Simulation summary

[r²SCAN] ruthenium monoboride (RuB) (P-6m2, hexagonal), nickel substitutional on ruthenium, 1 out of 18: substitution energy = 1.41 eV
[HISS] trigonal lithium hexafluorozirconate, (11-20) face, 5.0 Å thick layer: electron affinity = 1.37 eV